Computed values

At the DFT (r2SCAN) level, YCo3OsB4 (space group Pc) shows a bulk modulus B0 of 229 GPa.